Within HSE06, CdTe (100) (Pmmn) (film thickness 11.5 Å) is found to have a theoretical band gap of 2.1 eV. In experiments on bulk CdTe (sphalerite, F-43m), the band gap is 1.5 eV (at Γ). VCu8 (I4/mmm) was studied in HSE03 (remark: not the ground state), where its theoretical band gap equals 0.0 eV. Within PBEsol, a (110) film of Al$_{2}$SbBi (with a thickness of about 9 Å) is found to have a theoretical band gap of 0.5 eV. The (010) surface of TiAlV2C4 (C2/m) (5.9 Å film) was studied in HSE06, where its theoretical band gap equals 0.0 eV. Within LDA, Sc$_{2}$Rh$_{4}$Zn$_{2}$B (I4/mmm) is found to have a theoretical band gap of 0.0 eV. The (010) surface of InAlBP3 (Imm2) (7.4 Å film) was studied in r2SCAN, where its theoretical band gap equals 0.2 eV. Within HSE12, Cs$_{5}$AuBr$_{4}$ (001) (I4/mmm) (film thickness 18.0 Å) is found to have a theoretical band gap of 3.5 eV. CoSeBr (C2/m) was studied in rVV10 (remark: doubtful: it relaxed to a cell whose proportions differ from the given one's by over 8%), where its theoretical band gap equals 0.4 eV. Within HISS, L12 Pt$_{3}$Al (311) (film thickness 3.5 Å) is found to have a theoretical band gap of 0.0 eV. Fr$_{3}$HF$_{2}$ (P-3m1) was studied in HSE06, where its theoretical band gap equals 3.5 eV. Mg$_{2}$PdAu$_{6}$ (C2/m) was studied in HSE06, where its theoretical band gap equals 0.0 eV. Within HSE06+D3, a sheet of Hf$_{3}$TiS$_{4}$Se$_{4}$ (Pm) (layer number N = 1) is found to have a theoretical band gap of 1.1 eV. Within r²SCAN+rVV10, K$_{4}$MgCdSn$_{2}$ (11-20) (P-6m2) (film thickness 5.2 Å) is found to have a theoretical band gap of 0.4 eV. Zr$_{2}$CSi (100) (Pmn2$_{1}$) (film thickness 9.6 Å) was studied in PBEsol, where its theoretical band gap equals 0.0 eV. Within HSE06, IrCu$_{3}$ (11-20) (R-3m) (film thickness 3.9 Å) is found to have a theoretical band gap of 0.0 eV. Within HSE06, La$_{2}$SnO (P4/nmm) is found to have a theoretical band gap of 0.0 eV. Within HSE06, the (11-20) surface of ZrInSeS (R3m) (3.6 Å film) is found to have a theoretical band gap of 0.0 eV. Within DD-RSH-CAM, CdBiO$_{3}$ (R3) is found to have a theoretical band gap of 2.3 eV. Zr$_{2}$Ti$_{2}$C$_{3}$ (010) (C2/m) (film thickness 8.1 Å) was studied in HSE06, where its theoretical band gap equals 0.0 eV. Within HSE06, Ag$_{7}$Cu (110) (P4/mmm) (film thickness 4.0 Å) is found to have a theoretical band gap of 0.0 eV. AuSr2N (R3m) was studied in HSE06, where its theoretical band gap equals 1.2 eV. The (110) surface of La5Ag3 (P4/mmm) (8.0 Å film) was studied in HSE06, where its theoretical band gap equals 0.0 eV. Within HSE06, a (010) film of Sc$_{2}$Ni$_{2}$Zn (slab thickness of about 8 Å, surface indexed in the ordered cell) is found to have a theoretical band gap of 0.0 eV. Within PBEsol, Mn$_{3}$Ni (100) (I4/mmm) (film thickness 3.5 Å) is found to have a theoretical band gap of 0.0 eV.